First-principles data

CaLa₂O₂ (calcium lanthanum oxide) [I4/mmm], (101) facet, slab thickness = 12.0 Å | SCAN+rVV10 (remark: doubtful: it includes the strain energy of another functional's geometry) | surface energy 0.70 J/m²
Pb3 Se3 Sn1 Te1 [P4mm], (110) facet, slab thickness = 9.4 Å | DFT (PBEsol) | surface energy 0.29 J/m²
MgNbPt2 [P4/mmm], (110) surface, 10.1 Å film | PET-OMat-S (machine-learned potential) | surface energy 1.81 J/m²
As1 La2 Pd2 Si1 [P6̄m2], (112̄0) facet, slab thickness = 10.7 Å | r2SCAN meta-GGA | surface energy 1.30 J/m²